DFT results

Within RS-DDH, a Se-for-Cl substitution (Se_Cl) in potassium hexachloromanganate(IV) [#225] (1 out of 24) (remark: doubtful) is found to have a calculated largest energy gap near the Fermi level of 1.104 eV and a calculated gap between the highest occupied and lowest unoccupied levels of 1.104 eV.

Within r2SCAN, the (010) surface of CaIrGaSn [Cmc21] (10.5 Å film) is found to have an average nearest-neighbor distance of 2.718 angstrom, a z_max − z_min of the slab's atomic positions of 8.774 angstrom and a shortest interatomic distance of 2.559 angstrom.

L12 TaRh3(111) surface (11.1 Å thick film) was studied in r2SCAN, where its specific surface energy equals 2.62 J/m^2.

Within r2SCAN+SOC, a neutral Ta antisite on the Sb site (Ta_Sb) in Ta5Sb4 [#87] (27-atom simulation cell, Sb-rich chemical potentials) (remark: doubtful: it includes the strain energy of another functional's geometry) is found to have a defect formation energy of 2.81 eV.

Within rev-vdW-DF2, the neutral Ag self-interstitial (Ag_i) in AgSn2InTe4 [#10] (32-atom cell, chemical potentials of the pure elements) (remark: doubtful: it includes the strain energy of another functional's geometry) is found to have a defect formation energy of 1.27 eV.

Within r2SCAN+D3(BJ), CsRbO2Cl(010) surface [#8] (4.9 Å thick film) is found to have a vacuum work function of 4.15 eV.

Within PBEsol, Ni substituting for Ag (next to 7 Ag, 2 Au and 2 Ga) in Au3Ag7Ga [P3] (1 in 21) is found to have a density of states N(E) averaged over approximately E_F ± 0.4 eV of 0.302 states/eV per atom.

Hf substituting for Sc in ScSi2 [C2/c] (1 in 16) was studied in PBEsol, where its density of states N(E) averaged over approximately E_F ± 0.4 eV equals 0.379 states/eV per atom.

Within r2SCAN, Ti4C [#166] is found to have a V/N of 15.0 A^3/atom.

A neutral Si vacancy (V_Si) (next to 6 Cu and 3 Mg) in MgCuSi [#157] (supercell size: 27 atoms) was studied in r2SCAN, where its average outward relaxation of the first-neighbor shell around the defect equals -0.085 angstrom and its largest displacement of a host atom equals 0.547 angstrom.

Within LDA, a Sn-for-C substitution (Sn_C) in manganese carbonate [#13] (1 out of 6) (remark: not the ground state) is found to have a calculated largest energy gap near the Fermi level of 1.032 eV and a calculated gap between the highest occupied and lowest unoccupied levels of 1.032 eV.

Within HSE06+D3, a sheet of PdSe6I2 [P-1] (1 layer) is found to have an electron affinity of 4.13 eV.

Within PET-OMat-S (machine-learned potential), Na2LaYTeS3 [Pm] is found to have an arithmetic mean of the Voigt and Reuss shear moduli of 18.96 GPa, a VRH-averaged elastic modulus E of 47.99 GPa, a Γ-point frequency of the computational cell's topmost phonon branch of 246.5 cm⁻¹, an energy of mixing ΔE_mix (reference states: Na2LaYS4 and Na2LaYTe4, both in space group P2/m) of 36.88 meV/atom, a ν_H of 0.265 and a polycrystalline longitudinal elastic wave velocity v_l of 3.925 km/s.

Within optB86b-vdW, a two-dimensional (2D) nanosheet of BaSeS [#63] (1 monolayer) is found to have an electron affinity of 3.41 eV.

Within AM05, a Sb-for-Ge substitution (Sb_Ge) in Zr4RhGe [#97] (1 out of 4) (remark: doubtful: it includes the strain energy of another functional's geometry) is found to have a substitution energy E_sub of 0.50 eV.

Sc5ZrAu4(110) surface [#123] (9.4 Å thick film) was studied in PBEsol, where its vacuum work function equals 3.61 eV.